aqueous SiH(SiH₃)₂-H + OH⁻ reaction (Si-H cleavage, Si cluster model), 1 further explicit water, etchant at 1 mol/L, associative path by ωB97M-V/SMD//B3LYP-D4 (remark: this method missed its lab check; with so few waters the separated reactants lie too high, so the etchant seems too reactive) => Gibbs energy barrier at 25 °C (largest rise from the reactants or any minimum reached first) 41.1 kJ/mol, log10 of the Eyring rate per bond in s⁻¹ (25 °C, 1 mol/L of etchant) 5.6, log10 of the second-order Eyring rate constant per bond in L mol⁻¹ s⁻¹ (25 °C, dilute limit) 5.6